- CoSn₂O₂F₃ (space group C2/m): r²SCAN+U+rVV10 (remark: the magnetic order is undecided) total magnetic moment per atom 0.00 μB per atom
- chalcopyrite ZnSiAs₂: DFT-r2SCAN total magnetic moment per atom 0.00 μB per atom